Calculated properties

| Compound | Case | Functional | Remark | Bond length F-Pt (to the surface) [Å] | Height above the adsorbate-free surface's top heavy atom [Å] |
|---|---|---|---|---|---|
| clean Pt(111) surface | F atom (bonded to Pt of the surface; one of 2 alike) of reacted XeF2 (split into Xe (on Pt) and 2 × F (on Pt)), θ = 0.94 nm⁻² | r²SCAN+rVV10 | other products may be lower | 1.95 | 2.0 |